Ba2BiInSe5 in Cmc21, Ti substituting for Bi, 16.7% Ti
functional: HSE
cell length a: 4.309 Å
unit-cell edge length b: 19.16 Å
length of lattice vector c: 13.33 Å
average of the 6 shortest interatomic distances from the doping site: 2.730 Å
ΔV/V (per-atom volumes): -1.134 %

ZrZn3 in P63/mmc, (0001) surface, 8.6 Å film
functional: HSE
workfunction: 3.77 eV

hexagonal K2HfH6 in No. 189
functional: PET-OMAD-S (machine-learned potential)
VRH shear modulus G: 26.70 GPa
Young's modulus E in the Hill approximation: 63.97 GPa
elastic modulus C11: 68.03 GPa
elastic modulus C12: 14.61 GPa
elastic modulus C13: 12.60 GPa
elastic modulus C33: 107.7 GPa

HgZn4Te5 in Imm2
functional: SG4
theoretical energy gap: 0.59 eV

tetragonal TiNbCo4Al2 in No. 115, substitutional Ta on the Ti site (TaTi), substituted fraction x = 1/4
functional: HSE
near-Fermi-level density of states (DOS, window half-width ≈ 0.4 eV): 0.573 states/eV per atom

tetragonal NbWCr2 in No. 123
functional: GGA-PBEsol
near-Fermi-level density of states (DOS, window half-width ≈ 0.4 eV): 0.633 states/eV per atom

ilmenite-type lithium niobate, substitutional Pd on the Li site (PdLi), substituted fraction x = 1/8
functional: PBEsol+DMFT
largest screened d-shell local moment in the paramagnetic phase: 0.870 Bohr magnetons
maximum equal-time d-shell moment: 1.014 Bohr magnetons

hexagonal ScSH in No. 187, substitutional Cd on the Sc site (CdSc), substituted fraction x = 1/8
functional: r²SCAN-L
remark: doubtful: the moment doesn't fit the electron count, so bands are partly filled on this k-mesh
theoretical maximum gap around the Fermi energy: 1.371 eV
theoretical energy gap between occupied and unoccupied states: 0.000 eV

chalcopyrite CdSiAs2 in I-42d
functional: r²SCAN0
theoretical maximum gap around the Fermi energy: 2.551 eV
theoretical energy gap between occupied and unoccupied states: 2.551 eV
experimental value: band gap 1.55 eV (chalcopyrite, at Γ)

rhombohedral RbTlI2 in No. 166
functional: WC
theoretical energy gap: 2.97 eV

monoclinic Ca2LaNbO6 in No. 7, substitutional Se on the O site (SeO) (site 6 of 6), substituted fraction x = 1/24
functional: GGA-PBEsol
substitutional energy: 4.01 eV

tetragonal Mg2ScCd in No. 139
functional: DFT-LDA
near-Fermi-level density of states (DOS, window half-width ≈ 0.4 eV): 0.551 states/eV per atom

Ga4Al4P5As3 in Pmm2, neutral P interstitial, 32-atom cell, from the pure elements
functional: HSE
remark: doubtful: it includes the strain energy of another functional's geometry
energy of formation: 3.58 eV

MAX-phase Ti2GaN, substitutional Hf on the Ti site (HfTi), substituted fraction x = 1/16
functional: optB88-vdW
remark: doubtful: it includes the strain energy of another functional's geometry
substitutional energy: 0.24 eV

cubic ScTaCr4 in No. 216
functional: GGA-PBEsol
bulk modulus B: 212 GPa

hexagonal ZrCu2Sn in No. 194, neutral Cu-on-Sn antisite (CuSn), supercell size: 32 atoms
functional: r²SCAN
near-Fermi-level density of states (DOS, window half-width ≈ 0.4 eV): 0.214 states/eV per atom